## Na2SnGeI6 (R3)
LDA results
formation enthalpy: -1.04 eV/atom

## Zr3Te (Pm-3n, cubic)
HSE06 results
remark: doubtful: it includes the strain energy of another functional's geometry
formation enthalpy: -0.41 eV/atom

## Ti2HfScN4 (P2/m, monoclinic)
MS0 results
formation enthalpy: -1.87 eV/atom

## Rh3Ga (I4/mmm, tetragonal)
optPBE-vdW results
formation enthalpy: -0.30 eV/atom

## AlRuLa2O6 (R-3, rhombohedral)
LDA results
remark: doubtful: it includes the strain energy of another functional's geometry
formation enthalpy: -3.11 eV/atom

## CrCo2 (Immm)
PBEsol results
formation enthalpy: 0.03 eV/atom

## SnInCu4 (F-43m, cubic)
SCAN results
remark: doubtful: it includes the strain energy of another functional's geometry
formation enthalpy: 0.03 eV/atom

## BaFeRhP2 (I-4m2)
HSE06 results
formation enthalpy: -0.76 eV/atom

## ilmenite-type PbCaO3 (R-3, rhombohedral)
r2SCAN+rVV10 results
formation enthalpy: -2.02 eV/atom

## GaCuBeSe3 (Cm, monoclinic)
r2SCAN results
formation enthalpy: -0.67 eV/atom

## ZrHfCoFeMn2Si4 (P2, monoclinic)
AM05 results
remark: doubtful: it includes the strain energy of another functional's geometry
formation enthalpy: -0.68 eV/atom

## Ir2BaB2 (Fddd, orthorhombic)
r2SCAN+SOC results
formation enthalpy: -0.59 eV/atom